Crystal	System	Functional	Remark	Result
am-InGaZnO4	In atom (bonded to 6 O; 3.52 Å from the defect) at an O vacancy holding two H (charge 0; as two H on metals; the missing O was bonded to 2 Ga and 1 Zn; nearest metals Ga at 1.9 Å, Zn at 2.1 Å, Ga at 2.5 Å, Ga at 3.1 Å and Zn at 3.4 Å)	r2SCAN meta-GGA	such values missed their lab check, which had only other elements; a learned potential made the glass	¹¹⁵In quadrupolar coupling constant C_Q 217 MHz; EFG asymmetry parameter η 0.75
amorphous 2:1:1 indium-gallium-zinc oxide	In atom (bonded to 5 O; to 6 O without the defect; 3.67 Å from the defect) at interstitial H (charge -1; as H on metal; nearest metals Zn at 1.6 Å, In at 1.8 Å, In at 3.2 Å, In at 3.4 Å and Ga at 3.5 Å)	HSE06 on r2SCAN geometries	such values missed their lab check, which had only other elements; a learned potential made the glass; usually not the lowest form at this charge; includes a lasting rearrangement of the glass	¹¹⁵In quadrupolar coupling constant C_Q 373 MHz
amorphous In-Ga oxide (In:Ga = 3:1)	In atom (bonded to 5 O; 3.56 Å from the defect) at an O vacancy holding one H (charge -1; as H on metal; the missing O was bonded to 3 In and 1 Ga; nearest metals In at 2.0 Å, Ga at 2.1 Å, In at 2.5 Å, In at 3.3 Å and In at 3.6 Å)	r2SCAN meta-GGA	such values missed their lab check, which had only other elements; a learned potential made the glass; it may ionize in a larger cell; metals trap two of the electrons, and in HSE06 such forms are almost never as stable as charge +1; includes a lasting rearrangement of the glass	¹¹⁵In quadrupolar coupling constant C_Q 277 MHz; EFG asymmetry parameter η 0.49